Crystal & Space group & Method & Result \\
\hline
Lu$_{3}$BiO$_{3}$ & C2/m & DFT-r2SCAN & mean electronic permittivity 9.55 \\
Si$_{2}$BP & I$\bar{4}$2d & DFT-r2SCAN & mean electronic permittivity 10.32 \\
BaSr$_{3}$Si$_{2}$ & Pmc2$_{1}$ & DFT-r2SCAN & mean electronic permittivity 13.62 \\
LuTa$_{3}$O$_{9}$ & P2$_{1}$/m & DFT-r2SCAN & mean electronic permittivity 4.91 \\
RbZn4P3 & P4/mmm & DFT-r2SCAN & mean electronic permittivity 8.50 \\
AgIn2PSe2 & I-4m2 & r2SCAN+rVV10 and r2SCAN & mean electronic permittivity 9.07 \\
Ag$_{4}$RhF$_{7}$ & F$\bar{4}$3m & DFT-r2SCAN & mean electronic permittivity 3.47 \\
InSbTe3 & R3m & r2SCAN+rVV10 and r2SCAN & mean electronic permittivity 23.85 \\
Na$_{4}$SrSi$_{3}$O$_{9}$ & R32 & DFT-r2SCAN & mean electronic permittivity 2.51 \\
Sc4C3 & I-43d & DFT-r2SCAN & mean electronic permittivity 16.21 \\
Cu2SiS3 & Imm2 & DFT-r2SCAN & mean electronic permittivity 8.37 \\
zinc tetraphosphide & P4$_{1}$2$_{1}$2 & DFT-r2SCAN & mean electronic permittivity 13.05 \\
K4SrSi3O9 & Ama2 & DFT-r2SCAN & mean electronic permittivity 2.53 \\
barium zincate & P3$_{1}$21 & DFT-r2SCAN & mean electronic permittivity 3.90; mean static permittivity 13.4; mean polar phonon 51 meV; mean phonon 31 meV \\
Ba$_{5}$Er$_{2}$Al$_{2}$ZrO$_{13}$ & P6$_{3}$/mmc & DFT-r2SCAN & mean electronic permittivity 3.60 \\
AgZnGaSe$_{3}$ & Cm & r2SCAN+rVV10 and r2SCAN & mean electronic permittivity 7.48 \\
argyrodite Li$_{6}$O(PO$_{4}$)Cl & - & DFT-r2SCAN & mean electronic permittivity 2.59 \\
BaYAlS$_{4}$ & P2$_{1}$/m & r2SCAN+rVV10 and r2SCAN & mean electronic permittivity 5.04 \\
platinum diselenide & R$\bar{3}$m & r2SCAN+rVV10 and r2SCAN & mean electronic permittivity 17.80 \\